Computed values

When a C atom (in CH3Al; bonded to 3 H and Al) of reacted AlHMe2 (split into CH3Al (on O), H (on Al) and CH3 (on Al)) on clean α-Al2O3(0001) (areal coverage of 0.73 per square nanometer) is calculated with r2SCAN+rVV10 (remark: other products may be lower), the r(C-H) is 1.09 Å, the r(C-Al) is 1.92 Å and the z − z(top heavy atom of the adsorbate-free surface) is 2.9 Å.
We ran r2SCAN+rVV10 on a C atom (in C4H10Ga; bonded to 3 H and C; one of 2 alike) of the adsorbed product of the step O-H* + GaEt3 → O-GaEt2* + C2H6 on α-cristobalite SiO2(101) with 4.9 single silanols per nm² (coverage 0.61 per nm²) (remark: the product may have lower forms) and found that its r(C-H) is 1.09 Å, its C–C bond length is 1.53 Å and its z − z(top heavy atom of the adsorbate-free surface) is 1.5 Å.
We ran r2SCAN+rVV10 on a C atom (bonded to 2 H, O and C) of intact adsorbed EtOH on monoclinic HfO2 (-111) surface after fluorination (18.3 × 10¹⁴ F atoms/cm²) (areal coverage of 0.76 per square nanometer) (remark: the surface is metastable, as it has a lower form; a bond of the surface opens) and found that its r(C-H) is 1.09 Å, its r(C-O) is 1.47 Å, its C–C bond length is 1.51 Å and its z − z(top heavy atom of the adsorbate-free surface) is 1.3 Å.
We ran r2SCAN+rVV10 on a C atom (bonded to H and 2 C, and to 2 Ru of the surface; one of 2 alike) of intact adsorbed Pt(MeCp)Me3 on bare Ru(0001) (coverage 0.99 per nm²) (remark: partly dissociated, with a bond stretched by over 18%; at best metastable, as a reacted form is lower) and found that its r(C-H) is 1.18 Å, its shortest C-C bond distance is 1.47 Å, its longest C–C bond length is 1.48 Å, its smallest r(C–Ru) to a substrate atom is 2.18 Å, its maximum C–Ru bond distance to the substrate is 2.24 Å and its z − z(top heavy atom of the adsorbate-free surface) is 1.9 Å.
We ran r2SCAN+rVV10 on a C atom (in C6H16NSi; bonded to H, N and 2 C; one of 2 alike) of reacted SiH3(NiPr2) (split into C6H16NSi (on Mo) and H (on Mo)) on uncovered (110) face of molybdenum (areal coverage of 0.89 per square nanometer) (remark: other products may be lower) and found that its r(C-H) is 1.09 Å, its r(C-N) is 1.47 Å, its C–C bond length is 1.53 Å and its z − z(top heavy atom of the adsorbate-free surface) is 4.5 Å.
When a C atom (in C2H5; bonded to 3 H and C) of reacted C2H4 (turned into C2H5 (with H from the slab, on Si)) on Si(110), with one H on each top Si atom (coverage 0.80 per nm²) is calculated with r2SCAN+rVV10 (remark: other products may be lower), the r(C-H) is 1.09 Å, the C–C bond length is 1.53 Å and the z − z(top heavy atom of the adsorbate-free surface) is 2.9 Å.
We ran r2SCAN+rVV10 on a C atom (bonded to H and 2 C, and to Ir of the surface) of intact adsorbed hexafluoroacetylacetone (enol) on uncovered (111) face of iridium (areal coverage of 0.98 per square nanometer) and found that its r(C-H) is 1.09 Å, its shortest C-C bond distance is 1.44 Å, its longest C–C bond length is 1.49 Å, its carbon–iridium bond distance to the surface is 2.16 Å and its z − z(top heavy atom of the adsorbate-free surface) is 2.2 Å.
We ran r2SCAN+rVV10 on a C atom (bonded to 2 H, C and Te; one of 2 alike) of gaseous diethyltellurium (TeEt2) (molecule in isolation) and found that its r(C-H) is 1.09 Å, its C–C bond length is 1.52 Å and its r(C-Te) is 2.16 Å.